{"formula": "Y2IrPt3Al4", "sg": "P-4m2", "case": "neutral Pt antisite on the Ir site, 40-atom cell", "xc": "r2SCAN+SOC", "density of states within about 0.4 eV of the Fermi level [states/eV per atom]": 0.498}
{"formula": "Ca2Au4Ga3Sn", "sg": "P-4m2", "case": "neutral Au-site vacancy (site 2 of 3), 30-atom cell", "xc": "r2SCAN+SOC", "density of states within about 0.4 eV of the Fermi level [states/eV per atom]": 0.394}
{"formula": "RhCu5Al6", "sg": "Cmmm", "xc": "HSE06", "density of states within about 0.4 eV of the Fermi level [states/eV per atom]": 0.143}
{"formula": "Ta4Cr3", "sg": "P6/mmm", "xc": "WC", "density of states within about 0.4 eV of the Fermi level [states/eV per atom]": 0.860}
{"formula": "Ta4Ga2C", "sg": "Pbam", "xc": "r²SCAN", "density of states within about 0.4 eV of the Fermi level [states/eV per atom]": 0.442}
{"formula": "ordered Hf0.25Zr0.25Ti0.5N", "sg": "P4/mmm", "case": "neutral N-site vacancy (next to 4 Hf and 2 Ti), 32-atom cell", "xc": "HSE06", "density of states within about 0.4 eV of the Fermi level [states/eV per atom]": 0.345}
{"formula": "CrNbCN", "sg": "R3m", "xc": "r²SCAN", "density of states within about 0.4 eV of the Fermi level [states/eV per atom]": 0.206, "spin polarisation near the Fermi level [%]": -61.94, "largest spin moment on one atom [μB]": 2.251}
{"formula": "ordered W0.5Mo0.5Pd2", "sg": "P4/mmm", "xc": "r2SCAN+SOC", "density of states within about 0.4 eV of the Fermi level [states/eV per atom]": 0.718}
{"formula": "YZrZn", "sg": "Cmcm", "case": "neutral Ar at an interstitial site, 36-atom cell", "xc": "SOGGA", "density of states within about 0.4 eV of the Fermi level [states/eV per atom]": 0.788}
{"formula": "Ti4O5", "sg": "I4/m", "case": "Ta-for-Ti substitution, 6.25% Ta", "xc": "v2-sregTM", "density of states within about 0.4 eV of the Fermi level [states/eV per atom]": 0.450}
{"formula": "TaW3S5Se3", "sg": "Cm", "xc": "GFN1-xTB (tight binding)", "density of states within about 0.4 eV of the Fermi level [states/eV per atom]": 0.381}
{"formula": "Fe3Si", "sg": "Fm-3m", "case": "Cr-for-Si substitution, 1 in 8", "xc": "vdW-DF2", "remark": "doubtful", "density of states within about 0.4 eV of the Fermi level [states/eV per atom]": 0.991, "spin polarisation near the Fermi level [%]": 8.35, "net spin moment of the cell [μB]": 38.84, "largest spin moment on one atom [μB]": 2.526}
{"formula": "Ti4MnSe8", "sg": "R-3m", "case": "As-for-Se substitution (3-fold site), 1 in 16", "xc": "PBEsol", "density of states within about 0.4 eV of the Fermi level [states/eV per atom]": 0.507, "spin polarisation near the Fermi level [%]": 0.33, "net spin moment of the cell [μB]": 8.792, "largest spin moment on one atom [μB]": 4.005}
{"formula": "Mg3Y4Ru2", "sg": "P2/m", "case": "neutral Ru antisite on the Mg site (10-fold site), 36-atom cell", "xc": "HSE06", "density of states within about 0.4 eV of the Fermi level [states/eV per atom]": 0.582}
{"formula": "Ni6SiSb", "sg": "P4/mmm", "xc": "HSE06", "density of states within about 0.4 eV of the Fermi level [states/eV per atom]": 0.357}
{"formula": "Sr4PdZn3", "sg": "Pmm2", "case": "Al substituting for Zn (site 3 of 3), 1 in 12", "xc": "HSE06", "density of states within about 0.4 eV of the Fermi level [states/eV per atom]": 0.581}
{"formula": "TiRh2Ni", "sg": "P4/mmm", "case": "Pd-for-Ni substitution, 1 in 8", "xc": "PBEsol", "density of states within about 0.4 eV of the Fermi level [states/eV per atom]": 0.874}
{"formula": "θ-Al2Cu", "sg": "I4/mcm", "case": "Ta-for-Cu substitution, 25% Ta", "xc": "r²SCAN", "density of states within about 0.4 eV of the Fermi level [states/eV per atom]": 0.375}
{"formula": "C40 TiSi2", "sg": "P6_222", "case": "Cd-for-Si substitution, 16.7% Cd", "xc": "AM05", "density of states within about 0.4 eV of the Fermi level [states/eV per atom]": 0.672}
{"formula": "Ti3Se4", "sg": "P6_3/m", "case": "Y-for-Ti substitution, 1 in 12", "xc": "GFN1-xTB (tight binding)", "density of states within about 0.4 eV of the Fermi level [states/eV per atom]": 2.725}
{"formula": "CaAlF6", "sg": "Fm-3m", "case": "neutral Al-site vacancy, 32-atom cell", "xc": "r²SCAN", "density of states within about 0.4 eV of the Fermi level [states/eV per atom]": 1.396}
{"formula": "Ga8Al4AsPSb10", "sg": "Cm", "xc": "PBEsol", "density of states within about 0.4 eV of the Fermi level [states/eV per atom]": 0.061, "energy of mixing from Ga4Al2AsSb5 and Ga4Al2PSb5 in the P3m1 structure [meV/atom]": -0.415}
{"formula": "Fe7Ni", "sg": "P4/mmm", "case": "Co-for-Ni substitution, 1 in 4", "xc": "r²SCAN", "density of states within about 0.4 eV of the Fermi level [states/eV per atom]": 0.844, "spin polarisation near the Fermi level [%]": -65.92, "net spin moment of the cell [μB]": 77.03, "largest spin moment on one atom [μB]": 2.653}
{"formula": "Lu5Sn3O", "sg": "Fmmm", "xc": "rev-vdW-DF2", "density of states within about 0.4 eV of the Fermi level [states/eV per atom]": 0.583}